First-principles data

Q: What does DFT-PBE give for Zr₂TiSi₃O₁₂ in P2, #3?
A: The average distance between Ti and its 4 nearest neighbours is 1.819 Å and the average distance between Zr and its 4 nearest neighbours is 1.980 Å.

Q: What does DFT (LDA) give for Sc₂Ti₂O₇ in C2/m, #12?
A: The average distance between Ti and its 4 nearest neighbours is 1.826 Å.

Task: estimate the DFT-PBEsol result for TiGeSi₂N₄O₂ in P1, #1.
Answer: average distance between Ti and its 4 nearest neighbours 1.877 Å